Pd2YSi2 (I4/mmm), r2SCAN structure
functional: r²SCAN + SOC
product ρλ of resistivity and mean free path (constant mean free path, along a): 15.0 ×10⁻¹⁶ Ω m²
product ρλ of resistivity and mean free path (constant mean free path, along c): 7.64 ×10⁻¹⁶ Ω m²
product ρλ of resistivity and mean free path (constant mean free path, from the conductivity's mean over directions): 11.3 ×10⁻¹⁶ Ω m²